Ba2LaTaO6 (space group R-3) by DFT (PBE) (remark: doubtful) -> hole effective mass (harmonic mean over directions) 5.162 m_0
ordered Mg0.375Zn0.625S (space group Pm), -1% equibiaxial strain in (100) by DFT (LDA) -> hole effective mass (harmonic mean over directions) 0.487 m_0, E(ε) − E(0) 1.620 meV atom⁻¹, mean in-plane stress σ∥ (positive = tensile) -1.210 GPa
B2NP (space group P-6m2) by rSCAN -> hole effective mass (harmonic mean over directions) 0.122 m_0
α-NaAlO2 (space group R-3m) by DFT (r2SCAN) (remark: doubtful) -> hole effective mass (harmonic mean over directions) 2.274 m_0
Hf2ZrSi3N8 (space group P1), +2% equibiaxial strain in (010) by DFT (PBEsol) -> hole effective mass (harmonic mean over directions) 1.317 m_0, E(ε) − E(0) 7.366 meV atom⁻¹, mean in-plane stress σ∥ (positive = tensile) 4.938 GPa
CsBSe3 (space group P21/c), -3% uniaxial strain along [010] by DFT (PBEsol) (remark: doubtful) -> hole effective mass (harmonic mean over directions) 1.172 m_0
Ca4PSbO (space group I4mm), -0.8% biaxial strain in the (001) plane by PBE+D3(BJ) -> hole effective mass (harmonic mean over directions) 0.326 m_0, E(ε) − E(0) 1.296 meV atom⁻¹, mean in-plane stress σ∥ (positive = tensile) -1.127 GPa
ordered HfS0.25Se1.75 (space group P3m1) by rev-vdW-DF2 -> hole effective mass (harmonic mean over directions) 0.256 m_0
ordered Sc0.5In0.25Al0.25N (space group P3m1) by DFT (PBE) -> hole effective mass (harmonic mean over directions) 0.610 m_0
ordered Hf0.5Zr0.5S2 (space group P2/m) by WC -> hole effective mass (harmonic mean over directions) 0.615 m_0
CaHf2O5 (space group Cmcm), +0.75% equibiaxial strain in (001) by DFT (r2SCAN) (remark: doubtful) -> hole effective mass (harmonic mean over directions) 1.538 m_0
YScAlN3 (space group Imm2), +3.6% equibiaxial strain in (001) by mBJ -> hole effective mass (harmonic mean over directions) 0.539 m_0
ordered In0.25Al0.75P (space group R3m), +1.5% equibiaxial strain in (10-10) by DFT (PBE) -> hole effective mass (harmonic mean over directions) 0.337 m_0, E(ε) − E(0) 4.615 meV atom⁻¹, mean in-plane stress σ∥ (positive = tensile) 2.209 GPa
ordered Ge0.5Si2.5N4 (space group Pm), -3% equibiaxial strain in (001) by GFN1-xTB (tight binding) -> hole effective mass (harmonic mean over directions) 2.005 m_0, E(ε) − E(0) 21.47 meV atom⁻¹, mean in-plane stress σ∥ (positive = tensile) -10.16 GPa
In4Al3P3As4 (space group R3m) by DFT (PBEsol) -> hole effective mass (harmonic mean over directions) 0.147 m_0
ordered W0.5Mo0.5Se1.75Te0.25 (space group P3m1), +3% biaxial strain parallel to (0001), zero out-of-plane strain by PBE+D3(BJ) -> hole effective mass (harmonic mean over directions) 1.022 m_0, E(ε) − E(0) 23.53 meV atom⁻¹, mean in-plane stress σ∥ (positive = tensile) 5.929 GPa